Calculated properties

Task: estimate the LAK on r²SCAN geometries result for an In atom (neighbours O at 2.09, 2.15, 2.17 and 2.19 Å; nearest metal Zn at 2.91 Å; 2.23 Å from the defect) at an O vacancy (charge +1; the missing O was bonded to 1 In, 1 Ga and 1 Zn; nearest metals Ga at 1.7 Å, In at 2.2 Å, Zn at 3.0 Å, Zn at 3.4 Å and Zn at 3.8 Å) in low-density a-InGaZnO4 (ρ = 5.24 g/cm³) (remark: a learned potential made the glass; this form is never the stable one in HSE06).
Answer: net s spin on the atom (in its PAW sphere) 0.016 electrons, net p spin on the atom (in its PAW sphere) 0.032 electrons and net d spin on the atom (in its PAW sphere) 0.013 electrons

Task: estimate the r2SCAN result for an O atom (neighbours Ga at 1.88 Å (which has 5 O), Ga at 1.90 Å (5 O), Ga at 1.95 Å (5 O); H at 2.21 Å; 2.21 Å from the defect) at interstitial H (charge 0; as H on metal; nearest metals Ga at 1.8 Å, Ga at 2.5 Å, Ga at 2.5 Å, Ga at 2.8 Å and Ga at 3.0 Å) in amorphous Ga2O3 (remark: a learned potential made the glass; this form is never the stable one in HSE06).
Answer: net s spin on the atom (in its PAW sphere) 0.005 electrons and net p spin on the atom (in its PAW sphere) 0.058 electrons